DFT results

r2SCAN+rVV10 run on amorphous Ti₀.₆₁Nb₀.₃₉O₂.₂ (remark: a learned potential made the glass) finished: constant-volume specific heat (harmonic approximation, 100 K) = 0.218 J/g·K, constant-volume specific heat (harmonic approximation, 150 K) = 0.346 J/g·K, constant-volume specific heat (harmonic approximation, 200 K) = 0.447 J/g·K, constant-volume specific heat (harmonic approximation, 250 K) = 0.523 J/g·K, constant-volume specific heat (harmonic approximation, 300 K) = 0.580 J/g·K, constant-volume specific heat (harmonic approximation, 400 K) = 0.653 J/g·K
r2SCAN+rVV10 run on amorphous Ga₀.₃Ge₀.₃₉Se₀.₃₁ (remark: a learned potential made the glass; this method failed its lab check; its conductivities tend to be low) finished: thermal conductivity (Allen-Feldman, 100 K) = 0.256 W/m-K, thermal conductivity (Allen-Feldman, 150 K) = 0.284 W/m-K, thermal conductivity (Allen-Feldman, 200 K) = 0.297 W/m-K, thermal conductivity (Allen-Feldman, 250 K) = 0.303 W/m-K, thermal conductivity (Allen-Feldman, 400 K) = 0.310 W/m-K, thermal conductivity (Allen-Feldman, 500 K) = 0.312 W/m-K
r2SCAN+rVV10 run on amorphous Ti₀.₆₇Si₀.₂₁Hf₀.₁₂O₂ (remark: a learned potential made the glass) finished: high-frequency dielectric constant = 4.50, static relative permittivity = 18.4
r2SCAN+rVV10 run on amorphous Ta₀.₆Ba₀.₄O₁.₉ (remark: a learned potential made the glass) finished: Cahill minimum lattice thermal conductivity at 300 K = 0.58 W/m-K, high-temperature limit of the Cahill-Pohl minimum thermal conductivity = 0.61 W/m-K, v_L = 3.54 km s⁻¹, transverse elastic wave velocity = 1.81 km s⁻¹
r2SCAN with HSE06's shift run on amorphous Sb–S (60 at.% Sb and 40 at.% S) (remark: a learned potential made the glass) finished: refractive index at a wavelength of 1550 nm = 4.205
r2SCAN with HSE06's shift run on amorphous Si50Al35Sr15 oxynitride with 11% N (remark: a learned potential made the glass) finished: calculated optical band gap (Tauc) = 5.868 eV, refractive index at a wavelength of 633 nm = 1.622
r2SCAN+rVV10 run on amorphous Zn74Mg15Ge11 oxide (remark: a learned potential made the glass) finished: constant-volume specific heat (harmonic approximation, 500 K) = 0.612 J/g·K, constant-volume specific heat (harmonic approximation, 600 K) = 0.630 J/g·K
r2SCAN+rVV10 run on amorphous Si59Mg28Zr8Y5 oxynitride with 15% N (remark: a learned potential made the glass) finished: constant-volume specific heat (harmonic approximation, 500 K) = 0.877 J/g·K, constant-volume specific heat (harmonic approximation, 600 K) = 0.926 J/g·K
r2SCAN+rVV10 run on amorphous Bi₀.₆₈Nb₀.₂Ti₀.₁₂O₁.₇₆ (remark: a learned potential made the glass; this method failed its lab check; its conductivities tend to be low) finished: thermal conductivity (Allen-Feldman, 600 K) = 0.665 W/m-K
HSE run on amorphous La–Si–O (18.2 at.% La, 18.2 at.% Si and 63.6 at.% O), Mgᵢ defect (remark: this method failed its lab check; a learned potential made the glass) finished: σ of ε(+2/+1) − E_VBM over sites = 0.41 eV, σ of ε(+1/0) − E_VBM over sites = 0.34 eV, σ of ε(+2/0) − E_VBM over sites = 0.26 eV
r²SCAN run on amorphous Ge₀.₃As₀.₂₁Se₀.₄₉ (remark: a learned potential made the glass) finished: static relative permittivity = 12.861
r2SCAN+rVV10 run on amorphous Sn₀.₆₈Zn₀.₂₃Hf₀.₀₉O₁.₇₇ (remark: a learned potential made the glass; this method failed its lab check; its conductivities tend to be low) finished: thermal conductivity (Allen-Feldman, 600 K) = 0.914 W/m-K
r2SCAN+rVV10 run on amorphous Ta71Hf17Zr12 oxide (remark: a learned potential made the glass) finished: density = 7.66 g/cm3
r2SCAN+rVV10 run on amorphous silicon boron aluminum barium oxynitride (B/(Si+B+Al+Ba) = 0.17, Al/(Si+B+Al+Ba) = 0.09, Ba/(Si+B+Al+Ba) = 0.06, N/(N+O) = 0.21) (remark: a learned potential made the glass) finished: high-frequency dielectric constant = 2.54, static relative permittivity = 5.42
r2SCAN+rVV10 run on amorphous In₀.₇₅Si₀.₂₅O₁.₆₃ (remark: a learned potential made the glass) finished: density = 5.80 g/cm3
HSE run on amorphous Ta–O (28.6 at.% Ta and 71.4 at.% O), S_Ta defect, mean over sites (remark: this method failed its lab check; a learned potential made the glass) finished: effective Hubbard U in charge state 0 = -2.60 eV